First-principles data

r2SCAN run on SrPdP (P2₁3, #198) finished: average Sr Bader charge = 1.40 e, average Pd Bader charge = -0.56 e, average P Bader charge = -0.83 e
r2SCAN run on Ge₂ON₂ (Cmc2₁, #36) finished: average Ge Bader charge = 2.29 e, average O Bader charge = -1.30 e, average N Bader charge = -1.64 e
r2SCAN run on Hf4C2O (C2/m) finished: average Hf Bader charge = 1.46 e, average C Bader charge = -2.18 e, average O Bader charge = -1.50 e
r2SCAN run on CsK₂RhO₄ (I4̄2m, #121) finished: average Cs Bader charge = 0.85 e, average K Bader charge = 0.84 e, average Rh Bader charge = 1.59 e, average O Bader charge = -1.03 e
r2SCAN run on Ta₅Al₃ (Cmmm, #65) finished: average Ta Bader charge = -0.14 e, average Al Bader charge = 0.23 e
r2SCAN+rVV10 run on NaCaRuCl₆ (P3̄1c, #163) finished: average Na Bader charge = 0.89 e, average Ca Bader charge = 1.60 e, average Ru Bader charge = 1.23 e, average Cl Bader charge = -0.62 e
r2SCAN run on Mn₂Fe₇ (P3̄m1, #164) finished: average Mn Bader charge = 0.30 e, average Fe Bader charge = -0.08 e
r2SCAN+U run on Tl2NiO4 (Ima2) finished: average Tl Bader charge = 1.56 e, average Ni Bader charge = 1.35 e, average O Bader charge = -1.12 e
r2SCAN+rVV10 run on Ba₃AlS₄Br (Pnma, #62) finished: average Ba Bader charge = 1.51 e, average Al Bader charge = 2.35 e, average S Bader charge = -1.52 e, average Br Bader charge = -0.80 e
r2SCAN run on ThCoSi₃ (I4mm, #107) finished: average Th Bader charge = 1.77 e, average Co Bader charge = -0.93 e, average Si Bader charge = -0.28 e
r2SCAN+rVV10 run on FrCdCmSe₃ (Cmcm, #63) finished: average Fr Bader charge = 0.82 e, average Cd Bader charge = 0.66 e, average QTAIM charge on Cm = 1.77 e, average Se Bader charge = -1.08 e
r2SCAN run on La₂Ag₂Al₃ (Cmcm, #63) finished: average La Bader charge = 1.36 e, average Ag Bader charge = -1.00 e, average Al Bader charge = -0.24 e